Relaxed structures from a DFT study of interstitial B in MgZnO2 (Pmc21)

They can include metastable forms and reference structures, such as a clean host or a free molecule. Learned potentials proposed many of the starting structures, and made any amorphous part.

A periodic cell (BMg40O80Zn40, charge +3), relaxed in r2SCAN with forces of up to 0.12 eV/Å left:
161
Lattice="13.0582 0 0 6.5291 5.614 -10.3053 6.5291 11.228 5.1527" pbc="T T T"
Mg 13.108 4.693 -7.852
Mg 16.338 4.645 -7.753
Mg 9.799 4.66 -7.793
Mg 16.258 10.271 -7.807
Mg 19.643 10.267 -7.844
Mg 6.554 4.634 -7.734
Zn 8.199 7.435 -7.703
Zn 14.66 7.445 -7.7
Zn 17.96 7.409 -7.709
Zn 11.424 7.462 -7.715
Mg 9.818 10.277 -7.719
Mg 13.026 10.279 -7.706
O 17.957 9.373 -7.366
O 19.617 12.124 -7.266
O 14.671 9.342 -7.188
O 21.228 9.341 -7.211
O 16.302 12.128 -7.235
O 6.543 6.507 -7.133
O 9.814 6.471 -7.061
O 13.042 6.477 -7.072
O 16.315 6.509 -7.135
O 11.419 9.332 -7.13
O 13.04 12.149 -7.121
O 22.866 12.145 -7.131
Zn 11.729 3.306 -5.621
Zn 17.96 9.36 -5.281
Mg 16.303 12.154 -5.26
Mg 19.616 12.157 -5.287
Zn 14.988 3.578 -5.243
Zn 4.941 3.746 -5.16
Zn 8.059 3.655 -5.164
Mg 6.539 6.582 -5.16
Mg 16.314 6.585 -5.163
Zn 8.173 9.349 -5.202
Zn 14.669 9.333 -5.183
Mg 13.055 12.188 -5.156
Mg 22.864 12.19 -5.167
Zn 14.7 14.954 -5.179
Zn 17.966 14.967 -5.207
Zn 21.236 14.951 -5.205
Zn 24.491 14.955 -5.155
Mg 9.818 6.598 -5.101
Mg 12.998 6.584 -5.11
Zn 11.421 9.378 -5.14
O 19.577 10.296 -4.651
O 17.964 13.045 -4.729
O 14.659 7.435 -4.574
O 8.171 7.468 -4.567
O 17.956 7.495 -4.63
O 9.774 10.317 -4.575
O 13.07 10.311 -4.57
O 16.333 10.281 -4.65
O 11.428 13.086 -4.552
O 14.712 13.077 -4.591
O 21.205 13.078 -4.606
O 16.337 15.904 -4.586
O 19.604 15.917 -4.63
O 22.849 15.9 -4.555
O 6.574 4.708 -4.535
O 16.342 4.707 -4.545
O 11.414 7.511 -4.512
O 13.075 15.896 -4.543
O 12.515 4.711 -4.352
O 10.077 4.76 -4.203
B 11.322 4.486 -3.685
Zn 17.96 12.987 -2.793
Mg 16.333 10.265 -2.664
Mg 19.577 10.277 -2.669
Zn 11.433 1.743 -2.619
Zn 8.147 1.839 -2.584
Zn 14.717 1.832 -2.579
Zn 4.903 1.864 -2.594
Mg 6.477 4.667 -2.562
Mg 16.336 4.667 -2.57
Zn 8.128 7.54 -2.574
Zn 14.7 7.511 -2.58
Zn 17.955 7.504 -2.621
Mg 9.785 10.302 -2.602
Mg 13.072 10.3 -2.595
Zn 11.439 13.097 -2.573
Zn 14.714 13.089 -2.619
Zn 21.214 13.074 -2.638
Zn 11.415 7.553 -2.53
O 11.382 3.923 -2.386
O 18 14.947 -2.224
Mg 9.583 4.761 -2.089
O 4.877 3.737 -1.985
O 14.755 3.699 -1.968
O 6.519 6.539 -1.992
O 16.327 6.537 -2.006
O 8.142 9.417 -2.019
O 11.426 9.434 -1.998
O 14.709 9.394 -2.027
O 17.96 9.381 -2.039
O 16.357 12.146 -2.034
O 9.782 12.178 -1.98
O 13.087 12.175 -1.98
O 19.572 12.156 -2.01
O 11.437 14.99 -1.977
O 21.197 14.982 -1.974
O 8.04 3.691 -1.933
Mg 13.151 4.703 -1.926
O 13.056 6.612 -1.921
O 9.766 6.651 -1.89
O 14.745 14.983 -1.943
Mg 6.515 0.943 -0.051
Mg 16.331 12.132 -0.069
Mg 3.29 0.925 -0.031
Mg 9.774 0.914 -0.004
Mg 13.084 0.91 0.002
Zn 14.842 3.648 0.042
Zn 4.899 3.73 0.005
Mg 6.509 6.581 -0.011
Mg 16.343 6.58 -0.028
Zn 17.958 9.342 -0.048
Zn 8.161 9.358 -0.034
Zn 11.434 9.396 -0.02
Zn 14.722 9.382 -0.039
Mg 9.832 12.145 -0.014
Mg 19.647 12.059 -0.049
Mg 13.076 12.172 -0.011
Zn 8.018 3.66 0.067
Mg 9.779 6.682 0.077
Mg 13.07 6.702 0.058
O 13.057 4.684 0.322
Zn 11.387 3.69 0.362
O 9.752 4.698 0.408
O 1.655 1.805 0.605
O 4.901 1.844 0.599
O 8.148 1.807 0.61
O 11.429 1.812 0.552
O 3.285 4.714 0.61
O 6.495 4.716 0.625
O 8.115 7.497 0.591
O 11.425 7.526 0.6
O 14.739 7.506 0.565
O 17.95 7.484 0.576
O 9.786 10.301 0.585
O 13.083 10.312 0.576
O 16.348 10.311 0.587
O 19.587 10.263 0.612
O 18.004 13.001 0.553
O 11.442 13.1 0.566
O 14.742 13.076 0.58
O 21.218 13.056 0.572
Zn 14.749 7.504 2.542
Mg 13.067 10.258 2.543
Zn 4.895 7.499 2.561
Zn 8.112 7.499 2.571
Zn 11.424 7.498 2.582
Mg 6.532 10.249 2.574
Mg 9.797 10.254 2.551
Mg 16.332 10.266 2.551
O 11.434 9.371 3.127
O 14.704 9.373 3.132
O 13.053 12.13 3.141
O 8.166 9.371 3.157
O 17.954 9.379 3.169
O 9.809 12.127 3.155
O 16.334 12.166 3.171
O 19.589 12.158 3.174

A periodic cell (BMg16O32Zn16, charge +2, atomic moments summing to 0.6 μB), relaxed in r2SCAN with forces of up to 0.14 eV/Å left:
65
Lattice="-6.5291 5.614 5.1527 -6.5291 5.614 -5.1527 -6.5291 -5.614 5.1527" pbc="T T T"
Mg -6.359 4.813 -2.323
O -4.839 3.729 -1.888
O -8.082 3.851 -1.911
O -9.794 6.601 -1.893
Mg -9.822 4.697 -1.781
Mg -3.196 0.864 -0.128
Mg -13.092 0.898 0.033
Zn -11.634 3.702 0.039
Zn -11.451 9.389 0.03
Mg -9.86 0.911 0.091
Mg -6.452 0.903 0.097
Zn -8.076 3.728 0.127
Zn -4.815 3.674 0.076
Mg -9.825 6.75 0.078
O -9.829 4.728 0.355
O -8.157 1.828 0.518
O -4.784 1.771 0.59
O -11.484 1.858 0.593
O -6.478 4.688 0.626
O -13.147 4.804 0.588
O -11.541 7.507 0.603
O -13.009 10.325 0.825
Zn -14.401 9.069 1.281
Mg -9.945 4.774 2.338
Zn -8.19 1.657 2.476
Mg -9.768 -1.045 2.567
Mg -6.5 -1.016 2.554
Zn -14.701 1.871 2.582
Zn -11.469 1.889 2.554
Zn -4.857 1.871 2.56
Mg -16.357 4.643 2.617
Mg -13.118 4.68 2.558
Mg -6.525 4.663 2.583
Zn -11.5 7.516 2.594
Zn -14.7 7.326 2.947
O -8.322 3.774 2.995
O -9.866 0.852 3.075
O -6.508 0.884 3.055
O -11.445 3.784 3.061
O -9.819 6.561 3.057
O -8.128 -1.859 3.206
O -4.914 -1.904 3.208
O -4.948 3.734 3.196
O -14.712 3.755 3.16
O -13.058 1.041 3.303
O -16.381 6.489 3.284
O -13.015 6.481 3.299
B -8.711 3.513 4.294
O -8.321 2.274 4.846
Mg -6.575 1.019 5.011
Zn -11.485 3.653 5.034
Mg -9.866 0.921 5.054
Zn -14.671 3.753 5.13
O -9.426 4.396 5.085
Zn -8.202 -1.9 5.183
Mg -13.067 0.99 5.257
O -8.184 -3.794 5.746
O -12.986 4.633 5.749
O -9.777 -0.873 5.798
O -14.68 1.903 5.801
O -11.391 1.868 5.773
O -16.313 4.646 5.765
Zn -11.423 1.848 7.764
Zn -14.662 1.892 7.771
O -13.069 0.88 8.365

A periodic cell (BMg16O32Zn16, charge +3), relaxed in HSE06 with forces of up to 0.29 eV/Å left:
65
Lattice="-6.5291 5.614 5.1527 -6.5291 5.614 -5.1527 -6.5291 -5.614 5.1527" pbc="T T T"
O -6.348 4.92 -4.014
Mg -9.763 4.674 -2.519
O -5.207 4.264 -2.068
O -8.156 3.636 -2.032
O -9.803 6.576 -1.959
Zn -8.153 3.81 -0.056
Mg -6.543 1.046 -0.006
Zn -11.431 3.803 -0.011
Zn -4.97 3.864 0.024
Mg -9.809 6.659 0.002
Zn -11.252 9.434 -0.024
Mg -9.833 0.989 0.074
Mg -3.235 1.018 0.051
Mg -13.045 1.065 0.078
O -4.89 1.969 0.501
O -8.186 1.921 0.555
O -13.064 4.757 0.617
O -9.798 4.785 0.571
O -11.417 1.948 0.661
O -6.572 4.75 0.652
O -11.569 7.632 0.774
Mg -13.135 8.651 1.986
B -12.54 -0.376 2.472
Zn -8.102 1.887 2.521
Zn -4.901 1.881 2.514
Mg -9.709 4.632 2.519
Mg -9.765 -0.857 2.649
Mg -6.529 -0.936 2.562
Zn -14.73 1.902 2.581
Zn -11.264 2.052 2.596
Mg -13.1 4.694 2.577
Mg -6.527 4.689 2.602
Zn -11.275 7.006 2.612
Zn -15.044 7.383 2.77
O -12.929 0.8 3.093
O -13.09 6.71 3.111
O -8.178 -1.839 3.178
O -4.9 -1.847 3.165
O -6.503 0.94 3.153
O -9.733 1.018 3.24
O -8.124 3.749 3.217
O -4.932 3.734 3.23
O -14.693 3.762 3.187
O -11.41 3.89 3.192
O -9.647 6.481 3.228
O -16.518 6.395 3.259
Mg -6.549 0.957 5.092
Zn -8.492 3.702 5.067
Zn -8.149 -1.837 5.158
Mg -13.04 0.966 5.153
Mg -9.771 1.011 5.206
Zn -14.672 3.797 5.181
Zn -11.477 3.813 5.196
O -9.814 -0.878 5.717
O -14.673 1.898 5.72
O -11.424 1.913 5.744
O -13.075 4.792 5.736
O -8.151 -3.697 5.795
O -16.289 4.746 5.847
O -9.835 4.772 5.815
O -8.061 1.994 5.895
Mg -9.831 -1.03 7.696
Zn -14.611 1.917 7.714
Zn -11.516 1.898 7.745
O -13.075 0.908 8.431

A periodic cell (BMg16O32Zn16, charge +2, net moment 1 μB), relaxed in HSE06 with forces of up to 0.24 eV/Å left:
65
Lattice="-6.5291 5.614 5.1527 -6.5291 5.614 -5.1527 -6.5291 -5.614 5.1527" pbc="T T T"
Mg -6.519 4.627 -2.475
O -8.194 3.745 -1.961
O -4.909 3.709 -1.934
O -9.81 6.487 -1.93
Mg -6.556 1.022 -0.014
Mg -3.284 1.047 -0.005
Zn -4.919 3.727 0.034
Zn -8.167 3.765 0.032
Mg -13.001 6.551 -0.014
Mg -9.758 6.582 0.043
Zn -11.416 9.351 0.005
Mg -13.229 0.805 0.252
Zn -11.418 3.904 0.382
O -8.149 1.903 0.636
O -4.925 1.865 0.629
O -6.518 4.729 0.633
O -11.403 7.469 0.587
O -11.497 1.769 0.651
O -9.736 4.738 0.712
O -13.099 4.75 0.729
O -13.055 10.195 0.724
Mg -9.764 0.914 0.802
O -4.734 -2.286 2.263
Mg -6.491 -1.012 2.44
Mg -3.189 -0.921 2.476
Zn -14.628 7.575 2.454
Zn -7.965 1.914 2.617
Zn -4.86 1.891 2.605
Mg -6.497 4.711 2.609
Zn -11.451 7.472 2.557
Mg -9.766 -1.135 2.657
Zn -14.768 1.931 2.655
Zn -11.511 1.895 2.695
Mg -13.141 4.716 2.679
Mg -9.724 4.709 2.674
O -9.764 0.89 2.936
O -11.432 3.791 3.101
O -8.051 -1.894 3.178
O -6.449 0.817 3.168
O -13.1 0.929 3.201
O -14.803 3.837 3.168
O -8.104 3.754 3.173
O -4.874 3.79 3.167
O -13.136 6.596 3.18
O -9.806 6.587 3.192
Zn -5.173 -3.485 3.837
Mg -9.638 0.839 4.921
Zn -14.733 3.749 5.139
Zn -8.118 3.736 5.132
Zn -11.403 3.958 5.061
Zn -8.076 -1.902 5.167
Mg -13.065 0.945 5.158
O -9.762 -0.949 5.628
O -11.261 1.837 5.571
O -8.142 1.84 5.637
O -13.082 4.735 5.636
O -9.726 4.764 5.65
O -8.214 -3.726 5.845
O -14.637 1.881 5.769
O -16.326 4.628 5.838
B -10.872 2.098 6.862
Mg -9.861 -0.877 7.593
O -10.162 1.219 7.652
Zn -14.669 1.84 7.755
O -13.113 0.9 8.55

A periodic cell (BMg16O32Zn16, charge +1), relaxed in HSE06 with forces of up to 0.17 eV/Å left:
65
Lattice="-6.5291 5.614 5.1527 -6.5291 5.614 -5.1527 -6.5291 -5.614 5.1527" pbc="T T T"
Mg -6.407 4.705 -2.593
O -8.085 3.704 -2.302
O -4.832 3.761 -2.024
O -9.789 6.493 -1.961
Zn -7.977 3.633 -0.322
Mg -9.747 0.938 -0.031
Mg -6.402 0.87 -0.037
Mg -13.021 0.978 -0.019
Zn -11.445 3.731 0.029
Zn -4.788 3.701 -0.047
Mg -13.038 6.581 -0.003
Mg -9.8 6.598 0.029
Zn -11.398 9.385 -0.037
Mg -3.186 1.099 0.163
O -8.04 1.725 0.439
O -6.377 4.669 0.457
O -11.37 1.868 0.584
O -13.048 4.706 0.57
O -11.425 7.523 0.557
O -13.025 10.344 0.572
O -4.869 1.856 0.653
B -9.089 4.282 1.208
O -10.248 4.986 1.24
Zn -8.153 1.797 2.387
Mg -6.533 4.682 2.408
Mg -3.26 -0.955 2.531
O -8.48 3.945 2.452
Mg -13.068 4.606 2.541
Zn -11.376 7.505 2.541
Mg -9.74 -0.954 2.556
Mg -6.506 -0.925 2.647
Zn -11.398 1.876 2.575
Zn -4.902 1.89 2.618
Zn -14.643 7.325 2.577
Zn -14.647 1.88 2.659
O -9.744 0.942 3.139
O -4.962 3.778 3.14
O -12.97 6.475 3.139
O -4.845 -1.851 3.201
O -8.121 -1.846 3.174
O -13.019 0.92 3.181
O -6.56 0.979 3.183
O -14.714 3.762 3.196
O -16.308 6.501 3.163
O -11.566 3.664 3.339
Mg -10.04 4.821 3.328
O -9.771 6.723 3.381
Zn -8.131 -1.874 5.147
Mg -13.037 0.933 5.14
Mg -9.782 0.924 5.12
Zn -14.68 3.747 5.179
Zn -11.551 3.614 5.292
Zn -8.095 3.711 5.635
O -9.782 4.705 5.568
O -9.734 -0.93 5.748
O -8.158 1.825 5.715
O -16.314 4.697 5.746
O -8.058 -3.719 5.832
O -14.676 1.839 5.754
O -11.396 1.782 5.807
O -13.053 4.674 5.846
Mg -9.815 -0.983 7.712
Zn -14.679 1.888 7.743
Zn -11.412 1.839 7.779
O -13.063 0.886 8.316

A periodic cell (BMg16O32Zn16, net moment 1 μB), relaxed in HSE06 with forces of up to 0.31 eV/Å left:
65
Lattice="-6.5291 5.614 5.1527 -6.5291 5.614 -5.1527 -6.5291 -5.614 5.1527" pbc="T T T"
Mg -6.541 4.326 -2.63
Mg -9.794 4.672 -2.572
O -4.863 3.635 -1.993
O -8.223 3.652 -1.989
O -9.85 6.551 -2.006
Mg -9.779 0.924 -0.029
Mg -6.549 0.94 -0.029
Mg -3.315 0.93 -0.029
Zn -8.147 3.717 0.007
Zn -4.951 3.717 0.002
Zn -11.428 3.821 -0.038
Mg -9.778 6.593 -0.039
Zn -11.399 9.335 0.039
O -11.385 1.914 0.426
O -8.172 1.827 0.58
O -4.926 1.827 0.579
O -13.078 4.703 0.599
O -9.769 4.72 0.566
O -11.437 7.447 0.582
O -13.077 10.323 0.592
O -6.55 4.502 0.854
Zn -14.882 2.006 2.421
Zn -11.269 2.025 2.409
Mg -6.548 -0.935 2.519
Mg -9.746 4.684 2.537
Mg -9.83 -0.942 2.583
Zn -8.15 1.865 2.557
Zn -4.949 1.867 2.555
Mg -13.078 4.634 2.57
Zn -14.738 7.395 2.56
Zn -11.416 7.384 2.559
Mg -6.548 4.566 2.779
B -13.074 1.212 3.011
O -8.172 -1.802 3.143
O -4.922 -1.8 3.144
O -9.785 0.943 3.141
O -14.774 3.841 3.142
O -11.378 3.851 3.145
O -6.549 0.911 3.174
O -8.212 3.713 3.229
O -4.882 3.714 3.229
O -16.361 6.505 3.171
O -13.08 6.511 3.157
O -9.784 6.51 3.171
O -13.008 0.212 3.819
Zn -8.199 -1.795 5.117
Mg -9.85 0.984 5.111
Mg -6.55 0.954 5.14
Zn -14.708 3.72 5.127
Zn -11.439 3.721 5.13
Mg -6.55 -4.606 5.15
Zn -8.225 3.723 5.192
O -8.24 -3.698 5.587
O -9.859 -0.89 5.713
Mg -13.072 0.825 5.708
O -8.189 1.836 5.736
O -13.073 4.682 5.704
O -14.713 1.871 5.802
O -11.436 1.877 5.813
O -16.33 4.689 5.772
O -9.819 4.696 5.772
Mg -9.874 -0.935 7.684
Zn -14.744 1.931 7.8
Zn -11.402 1.932 7.808
O -13.072 0.906 8.263

A periodic cell (BMg16O32Zn16, net moment 1 μB), relaxed in HSE06 with forces of up to 0.18 eV/Å left:
65
Lattice="-6.5291 5.614 5.1527 -6.5291 5.614 -5.1527 -6.5291 -5.614 5.1527" pbc="T T T"
Mg -6.407 4.705 -2.594
O -8.08 3.704 -2.295
O -4.83 3.763 -2.021
O -9.782 6.483 -1.961
Zn -7.979 3.635 -0.321
Mg -9.748 0.939 -0.023
Mg -6.405 0.87 -0.029
Mg -13.016 0.977 -0.021
Zn -11.45 3.742 0.024
Zn -4.789 3.704 -0.045
Mg -13.037 6.583 -0.002
Mg -9.807 6.594 0.025
Zn -11.398 9.391 -0.041
Mg -3.184 1.101 0.167
O -8.042 1.73 0.45
O -6.378 4.666 0.468
O -11.37 1.88 0.581
O -13.056 4.71 0.576
O -11.426 7.53 0.559
O -13.015 10.351 0.581
O -4.869 1.862 0.651
B -9.101 4.292 1.196
O -10.264 4.995 1.238
Zn -8.149 1.807 2.407
O -8.488 3.954 2.433
Mg -6.538 4.673 2.422
Mg -3.255 -0.962 2.512
Mg -13.067 4.611 2.545
Zn -11.375 7.506 2.543
Mg -9.739 -0.951 2.555
Mg -6.505 -0.93 2.645
Zn -11.4 1.872 2.575
Zn -4.899 1.88 2.619
Zn -14.639 7.326 2.58
Zn -14.647 1.875 2.654
O -9.748 0.94 3.142
O -4.952 3.774 3.133
O -8.122 -1.852 3.172
O -4.842 -1.855 3.196
O -13.022 0.917 3.188
O -6.553 0.966 3.185
O -14.711 3.758 3.193
O -16.307 6.502 3.173
O -12.963 6.476 3.15
O -11.57 3.66 3.339
Mg -10.042 4.818 3.327
O -9.772 6.722 3.384
Zn -8.136 -1.866 5.146
Mg -13.038 0.925 5.144
Mg -9.777 0.928 5.121
Zn -14.681 3.743 5.177
Zn -11.546 3.616 5.294
Zn -8.087 3.709 5.594
O -9.787 4.71 5.557
O -8.155 1.819 5.729
O -16.31 4.697 5.747
O -8.053 -3.711 5.825
O -9.739 -0.925 5.752
O -14.679 1.831 5.75
O -11.4 1.778 5.802
O -13.057 4.671 5.845
Mg -9.81 -0.977 7.716
Zn -14.681 1.883 7.742
Zn -11.41 1.836 7.775
O -13.064 0.884 8.314

A periodic cell (BMg16O32Zn16, charge -1), relaxed in HSE06 with forces of up to 0.17 eV/Å left:
65
Lattice="-6.5291 5.614 5.1527 -6.5291 5.614 -5.1527 -6.5291 -5.614 5.1527" pbc="T T T"
Mg -6.574 4.413 -2.614
Mg -9.801 4.691 -2.565
O -4.889 3.597 -2.038
O -8.231 3.653 -1.981
O -9.975 6.543 -1.983
Mg -6.56 0.922 -0.051
Mg -9.78 0.91 -0.014
Mg -3.33 0.945 -0.039
Zn -8.147 3.722 0.01
Zn -11.43 3.832 -0.04
Zn -4.991 3.754 -0.043
Mg -9.79 6.595 -0.042
Zn -11.403 9.323 0.041
Mg -13.085 1.02 0.067
O -11.365 1.931 0.387
O -4.955 1.849 0.545
O -8.167 1.83 0.565
O -13.091 4.699 0.593
O -9.764 4.724 0.564
O -11.456 7.435 0.574
O -13.065 10.304 0.577
O -6.576 4.513 0.885
Zn -11.319 2.114 2.445
Mg -6.557 -0.924 2.526
Zn -14.832 1.76 2.453
Zn -8.165 1.882 2.546
Zn -4.993 1.889 2.526
Mg -9.704 4.734 2.528
Zn -14.747 7.396 2.549
Mg -9.86 -0.93 2.586
Mg -13.083 4.578 2.568
Zn -11.444 7.355 2.55
Mg -6.539 4.607 2.806
B -12.993 1.165 3.037
O -8.188 -1.786 3.141
O -4.929 -1.798 3.142
O -9.769 0.961 3.122
O -14.765 3.731 3.115
O -13.111 6.479 3.14
O -6.578 0.924 3.17
O -8.199 3.729 3.233
O -4.885 3.723 3.226
O -11.325 3.986 3.172
O -16.343 6.47 3.18
O -9.772 6.55 3.161
O -12.647 0.174 3.863
Zn -8.219 -1.802 5.125
Mg -6.571 0.947 5.135
Mg -9.892 0.981 5.085
Zn -14.705 3.692 5.092
Zn -11.438 3.732 5.126
Zn -8.228 3.735 5.196
O -8.264 -3.685 5.573
O -9.882 -0.892 5.705
Mg -13.037 0.828 5.658
O -8.215 1.839 5.723
O -13.093 4.674 5.711
O -14.698 1.849 5.796
O -16.323 4.666 5.767
O -9.817 4.712 5.78
O -11.423 1.912 5.867
Mg -9.843 -0.98 7.68
Zn -14.723 1.948 7.8
Zn -11.393 1.919 7.855
O -13.077 0.93 8.316

A periodic cell (BMg16O32Zn16, charge +3), relaxed in DD-RSH-CAM with forces of up to 0.12 eV/Å left:
65
Lattice="-6.5291 5.614 5.1527 -6.5291 5.614 -5.1527 -6.5291 -5.614 5.1527" pbc="T T T"
O -6.337 4.927 -3.997
Mg -9.771 4.672 -2.535
O -5.205 4.274 -2.072
O -8.177 3.616 -2.034
O -9.798 6.569 -1.957
Zn -8.155 3.804 -0.053
Mg -6.541 1.029 -0.003
Mg -3.239 1.005 0.048
Zn -11.43 3.81 -0.013
Zn -4.964 3.862 0.039
Mg -9.787 6.623 -0.007
Zn -11.261 9.438 -0.021
Mg -9.829 0.982 0.066
Mg -13.04 1.075 0.079
O -8.181 1.911 0.548
O -4.894 1.96 0.504
O -13.068 4.758 0.621
O -9.797 4.772 0.592
O -11.408 1.947 0.651
O -6.569 4.746 0.658
O -11.575 7.644 0.771
Mg -13.155 8.674 1.987
B -12.527 -0.374 2.476
Zn -8.099 1.892 2.521
Zn -4.902 1.878 2.526
Mg -9.719 4.651 2.534
Mg -6.527 -0.923 2.575
Mg -9.748 -0.833 2.624
Zn -14.734 1.898 2.572
Zn -11.265 2.046 2.59
Mg -13.102 4.695 2.573
Mg -6.531 4.7 2.605
Zn -11.28 7.016 2.591
Zn -15.019 7.359 2.765
O -12.909 0.79 3.087
O -13.088 6.719 3.113
O -8.183 -1.828 3.174
O -4.902 -1.844 3.162
O -6.508 0.948 3.173
O -9.728 1.022 3.24
O -4.931 3.741 3.223
O -14.693 3.764 3.177
O -8.135 3.758 3.2
O -11.415 3.885 3.183
O -9.659 6.488 3.231
O -16.513 6.411 3.263
Mg -6.548 0.954 5.108
Zn -8.489 3.697 5.057
Zn -8.159 -1.832 5.157
Mg -13.041 0.956 5.163
Mg -9.783 0.994 5.2
Zn -14.664 3.796 5.179
Zn -11.482 3.813 5.196
O -9.815 -0.877 5.74
O -14.675 1.892 5.717
O -11.425 1.904 5.736
O -8.154 -3.703 5.784
O -16.287 4.746 5.834
O -13.073 4.788 5.752
O -9.837 4.762 5.804
O -8.058 2.001 5.891
Mg -9.834 -1.007 7.716
Zn -14.622 1.913 7.724
Zn -11.511 1.894 7.747
O -13.075 0.914 8.435

A periodic cell (BMg16O32Zn16, charge +2, net moment 1 μB), relaxed in DD-RSH-CAM with forces of up to 0.22 eV/Å left:
65
Lattice="-6.5291 5.614 5.1527 -6.5291 5.614 -5.1527 -6.5291 -5.614 5.1527" pbc="T T T"
Mg -6.523 4.636 -2.489
O -8.193 3.753 -1.969
O -4.92 3.716 -1.939
O -9.809 6.484 -1.936
Mg -6.559 1.018 -0.012
Mg -3.281 1.041 -0.002
Zn -4.928 3.721 0.027
Zn -8.177 3.762 0.036
Mg -12.997 6.54 -0.017
Mg -9.767 6.572 0.038
Zn -11.414 9.353 0.014
Mg -13.218 0.817 0.24
Zn -11.422 3.887 0.423
O -4.924 1.859 0.626
O -6.522 4.726 0.635
O -11.406 7.466 0.587
O -11.48 1.767 0.657
O -8.144 1.899 0.651
O -9.736 4.742 0.724
O -13.107 4.752 0.738
O -13.055 10.212 0.717
Mg -9.753 0.908 0.841
O -4.734 -2.309 2.229
Mg -6.515 -0.997 2.441
Zn -14.628 7.579 2.444
Mg -3.193 -0.923 2.469
Zn -7.976 1.928 2.63
Zn -4.864 1.885 2.605
Mg -6.494 4.725 2.61
Zn -11.444 7.471 2.565
Mg -9.776 -1.131 2.666
Zn -14.763 1.927 2.656
Zn -11.508 1.895 2.709
Mg -13.149 4.729 2.679
Mg -9.724 4.721 2.675
O -9.759 0.889 2.947
O -11.439 3.8 3.098
O -8.063 -1.887 3.176
O -6.454 0.826 3.17
O -13.099 0.928 3.207
O -14.805 3.842 3.168
O -8.101 3.775 3.174
O -4.877 3.795 3.166
O -13.138 6.602 3.185
O -9.798 6.589 3.202
Zn -5.102 -3.522 3.826
Mg -9.632 0.832 4.933
Zn -14.739 3.748 5.143
Zn -8.115 3.744 5.128
Zn -11.408 3.954 5.072
Zn -8.078 -1.905 5.168
Mg -13.075 0.932 5.154
O -11.256 1.83 5.549
O -9.767 -0.956 5.622
O -8.133 1.841 5.625
O -13.088 4.739 5.643
O -9.727 4.765 5.651
O -8.208 -3.734 5.845
O -14.643 1.871 5.762
O -16.326 4.629 5.857
B -10.874 2.096 6.827
Mg -9.866 -0.895 7.577
O -10.168 1.225 7.61
Zn -14.662 1.846 7.757
O -13.101 0.911 8.556

A periodic cell (BMg16O32Zn16, charge +1), relaxed in DD-RSH-CAM with forces of up to 0.15 eV/Å left:
65
Lattice="-6.5291 5.614 5.1527 -6.5291 5.614 -5.1527 -6.5291 -5.614 5.1527" pbc="T T T"
Mg -6.401 4.725 -2.596
O -8.077 3.711 -2.312
O -4.841 3.763 -2.025
O -9.79 6.503 -1.948
Zn -7.923 3.597 -0.321
Mg -6.404 0.845 -0.027
Mg -9.755 0.928 -0.03
Mg -13.026 0.966 -0.015
Zn -11.456 3.733 0.031
Zn -4.774 3.707 -0.044
Mg -13.042 6.567 -0.011
Mg -9.809 6.614 0.035
Zn -11.406 9.391 -0.04
Mg -3.195 1.084 0.146
O -8.037 1.698 0.439
O -6.36 4.669 0.465
O -11.38 1.866 0.581
O -4.871 1.852 0.641
O -13.052 4.703 0.588
O -11.438 7.525 0.551
O -13.023 10.343 0.586
B -9.082 4.285 1.2
O -10.231 4.985 1.223
Zn -8.161 1.786 2.385
O -8.476 3.953 2.432
Mg -6.518 4.706 2.405
Zn -11.384 7.503 2.539
Mg -9.748 -0.947 2.561
Mg -6.514 -0.928 2.64
Mg -3.261 -0.942 2.556
Zn -14.653 1.88 2.644
Zn -11.401 1.879 2.578
Zn -4.905 1.887 2.61
Mg -13.066 4.625 2.556
Zn -14.651 7.323 2.575
O -9.753 0.943 3.148
O -4.956 3.779 3.129
O -8.129 -1.845 3.172
O -4.849 -1.845 3.197
O -13.024 0.93 3.185
O -6.559 0.972 3.178
O -14.706 3.761 3.192
O -16.313 6.5 3.17
O -12.977 6.487 3.156
O -11.556 3.68 3.331
Mg -10.035 4.829 3.289
O -9.78 6.717 3.377
Mg -13.037 0.925 5.137
Mg -9.777 0.918 5.127
Zn -8.129 -1.87 5.15
Zn -14.683 3.751 5.179
Zn -11.533 3.62 5.28
O -9.785 4.705 5.579
O -14.677 1.838 5.75
O -8.152 1.82 5.722
Zn -8.102 3.715 5.686
O -8.073 -3.727 5.815
O -9.73 -0.929 5.759
O -11.399 1.784 5.797
O -16.317 4.693 5.754
O -13.046 4.656 5.847
Mg -9.806 -0.975 7.717
Zn -14.682 1.886 7.747
Zn -11.41 1.842 7.773
O -13.061 0.896 8.322
